According to r²SCAN+rVV10, Fe7Al2 [P-3m1, No. 164] (at a pressure of 3 GPa) has a mean density of states in a window of roughly ±0.2 eV centred on EF of 0.490 states/eV per atom, a near-EF spin polarization of -37.39 % and a largest atomic spin magnetic moment of 2.604 μB.
At the DFT-LDA level, HfZrSe3Te [P3m1] (+2% biaxial strain in the (0001) plane) shows a mean density of states in a window of roughly ±0.2 eV centred on EF of 0.178 states/eV per atom.
According to HSE06 hybrid DFT, Hf3ZrIn2C2 [P3m1] has a mean density of states in a window of roughly ±0.2 eV centred on EF of 0.191 states/eV per atom.
At the vdW-DF3-opt2 level, SiSTe [R-3m, No. 166] shows a mean density of states in a window of roughly ±0.2 eV centred on EF of 0.379 states/eV per atom.
At the r²SCAN-L level, VB2 [R-3m, No. 166] shows a mean density of states in a window of roughly ±0.2 eV centred on EF of 0.205 states/eV per atom.
At the DFT-LDA level, AgCu2Al [P-6m2, No. 187] shows a mean density of states in a window of roughly ±0.2 eV centred on EF of 0.214 states/eV per atom and a ⟨vF⟩ of 9.380 10⁵ m/s.
At the mBEEF level, ordered Hf0.5Zr0.5B2 [Pmmm, No. 47] shows a mean density of states in a window of roughly ±0.2 eV centred on EF of 0.091 states/eV per atom.
According to HSE06 hybrid DFT, ordered Hf0.5Ti0.5Nb4 [Cmmm, No. 65] (biaxially strained by +4.5% in the (010) plane, cell otherwise fixed) has a mean density of states in a window of roughly ±0.2 eV centred on EF of 1.185 states/eV per atom.
According to r2SCAN meta-GGA, PtTa2S4Se2 [C2/m, No. 12] has a mean density of states in a window of roughly ±0.2 eV centred on EF of 0.154 states/eV per atom.
According to DFT-LDA, Mg2Pd3Ga [P-3m1, No. 164] (same cell size and shape as Mg2Pd3Sn) has a mean density of states in a window of roughly ±0.2 eV centred on EF of 0.398 states/eV per atom.
According to DFT-LDA, PtSi2 [Fm-3m, No. 225] has a mean density of states in a window of roughly ±0.2 eV centred on EF of 0.300 states/eV per atom and a ⟨vF⟩ of 6.523 10⁵ m/s.
According to LAK, Nb3In [Cmmm, No. 65] has a mean density of states in a window of roughly ±0.2 eV centred on EF of 0.884 states/eV per atom.